First-principles data

a substrate-free ZrO₂ film with a thickness of 8 cation layers, cut parallel to the (011) plane of the polar Pca21 crystal (polar axis c, at -1.5% biaxial strain, bare) was studied in r2SCAN+rVV10 (remark: not checked against measurements; it may have no barrier to the lower form; only metastable; the k-mesh can miss a band edge), where its surface ionization energy at the positive end of the polarization equals 4.54 eV, its ionisation potential at the negatively polarised face equals 6.32 eV, its electron affinity of the positive polar surface equals 1.84 eV, its electron affinity of the negative polar surface equals 3.61 eV and its calculated E_g (counting any surface states) equals 2.71 eV.
Within r2SCAN+rVV10, a free-standing (110) film of 8 cation layers cut from monoclinic (P21/c) Hf0.5Zr0.5O2 (Hf and Zr in alternate planes, with 1 × (3 O replaced by 2 N) on each face per 38 Å² cell) (remark: not checked against measurements; the k-mesh can miss a band edge) is found to have an ionization energy of the surface with the higher vacuum level of 5.18 eV, a surface ionization potential on the side where the vacuum level lies lower of 4.87 eV, a χ (face with higher E_vac) of 2.12 eV, an electron affinity of the surface with the lower vacuum level of 1.81 eV and a calculated E_g (counting any surface states) of 3.06 eV.
a substrate-free Hf₀.₅Zr₀.₅O₂ film with a thickness of 6 cation layers, cut parallel to the (001) plane of the polar Pca21 crystal (polar axis c, Hf and Zr in alternate planes, 1×2 cell, with 2 × (OH⁻ added on the positive face and H⁺ added on the negative face), doped with 2 Dy for Hf and 1 O vacancy per 53 Å² cell, dopants in the outermost cation layer at the polarization's positive face) was studied in one-shot HSE06 on r2SCAN+rVV10 orbitals and geometries (remark: not checked against measurements; includes a lasting rearrangement of the host; sensitive to the arrangement of H; the k-mesh can miss a band edge; 4f levels left out), where its surface ionization energy at the positive end of the polarization equals 7.20 eV, its ionisation potential at the negatively polarised face equals 6.42 eV, its electron affinity of the positive polar surface equals 2.09 eV, its electron affinity of the negative polar surface equals 1.31 eV and its calculated E_g (counting any surface states) equals 5.11 eV.
Within one-shot HSE06 on r2SCAN+rVV10 orbitals and geometries, a free-standing (001) slab of monoclinic (P21/c) ZrO₂ with 6 cation layers (2×1 cell, bare, doped with 2 Nd for Zr and 1 O vacancy per 54 Å² cell, dopants in the middle layers) (remark: not checked against measurements; the doped film is only metastable; the k-mesh can miss a band edge; 4f levels left out) is found to have an ionization energy of the surface with the higher vacuum level of 8.89 eV, a surface ionization potential on the side where the vacuum level lies lower of 8.32 eV, a χ (face with higher E_vac) of 4.06 eV, an electron affinity of the surface with the lower vacuum level of 3.50 eV and a calculated E_g (counting any surface states) of 4.83 eV.